PbCd5S6 in Cm, No. 8
functional: DFT (r2SCAN)
theoretical band gap: 1.41 eV

MoTaHfC3 in P3m1, No. 156, shear strain of +3% between the [1-100] and [11-20] directions
functional: DFT (r2SCAN)
theoretical band gap: 0.00 eV

zinc-blende InP in F-43m, -3% uniaxial strain along [110]
functional: PET-OMat-S (machine-learned potential)
lowest optical phonon at the zone centre (negative if imaginary): 286.4 cm⁻¹

4H-SiC, +0.8% strain applied along the [1-100] axis
functional: hybrid DFT (HSE06)
theoretical smallest direct gap: 4.378 eV
observed: unstrained SiC (3C, F-43m): smallest direct gap = 6.0 eV (298 K)

TaNb3As2P2 in Pmm2
functional: DFT (r2SCAN)
lattice constant a: 3.390 Å
lattice constant b: 3.391 Å
lattice constant c: 11.63 Å
density: 8.340 g/cm³
mean distance to the nearest neighbour: 2.566 Å

PtNiSi in F-43m
functional: DFT (PBE)
formation energy: -0.19 eV per atom

Sn3HfO8 in Pmmm, No. 47, (010) plane strained biaxially by +3%
functional: DFT (PBEsol)
lowest optical phonon at the zone centre (negative if imaginary): 63.06 cm⁻¹

Ta3Se2S4, sheet, on the lattice of Mo3Se2S4
functional: DFT (r2SCAN)
density of states within about 0.2 eV of the Fermi level: 0.722 states/eV per atom